{"compound": "Mg2Pt4As", "space_group": "P4/mmm", "method": "r2SCAN", "magnetic moment [μB per atom]": 0.00}
{"compound": "Ca4Sn3(AsS6O24)(AsO4)(SO4)5", "space_group": "P1", "method": "r²SCANh", "formation energy [eV per atom]": -1.73}
{"compound": "WRu2Ir", "space_group": "P4/mmm", "system": "(212) surface", "method": "r2SCAN", "surface energy [J/m²]": 3.10}
{"compound": "Ni3PtSi4", "space_group": "P2_1/m", "method": "r2SCAN", "formation energy [eV per atom]": -0.53}
{"compound": "UCo4B4", "space_group": "P42/nmc", "method": "r2SCAN", "remark": "the magnetic order is undecided", "magnetic moment [μB per atom]": 0.17}
{"compound": "CdP2O6N2H6", "space_group": "P-3", "method": "the RPA on parting layers (on PBEsol's orbitals, with r²SCAN+D4's spacing and relaxation)", "exfoliation energy by the RPA [meV/Å²]": 12.3}
{"compound": "Pb2ZnSeF4", "space_group": "Pmn21", "method": "r2SCAN", "bulk modulus [GPa]": 57}
{"compound": "NiPtP6", "space_group": "C2/m", "system": "(10-1) surface", "method": "r2SCAN", "surface energy [J/m²]": 0.82}
{"compound": "ZrMoC2", "space_group": "R-3m", "method": "r2SCAN", "density [g/cm³]": 7.62, "energy above competing phases [meV/atom]": 103, "cohesive energy [eV/atom]": 7.12, "states at Fermi level [per eV per atom]": 0.31}
{"compound": "Li2GaAlGe2", "space_group": "P-4m2", "method": "r2SCAN", "density [g/cm³]": 4.01, "energy above competing phases [meV/atom]": 2, "cohesive energy [eV/atom]": 3.23}
{"compound": "Rb3VSe4", "space_group": "Pnma", "system": "(230) surface", "method": "r²SCAN+rVV10", "remark": "perhaps lowered by a distortion", "surface energy [J/m²]": 0.33}
{"compound": "HgHfO3", "space_group": "R-3c", "method": "r²SCANh", "calculated band gap [eV]": 2.66}
{"compound": "Cd4Ta2O9", "space_group": "P-3c1", "system": "(10-12) surface", "method": "r2SCAN", "surface energy [J/m²]": 0.98}
{"compound": "Y3Zr2Sn2Sb", "space_group": "Cmcm", "system": "(100) surface", "method": "r2SCAN", "surface energy [J/m²]": 1.22}
{"compound": "TlSr2La4Hf10Se6S20", "space_group": "C2/m", "method": "r2SCAN", "magnetic moment [μB per atom]": 0.00}
{"compound": "LaCeN2", "space_group": "R-3m", "method": "r2SCAN", "formation energy [eV per atom]": -1.62}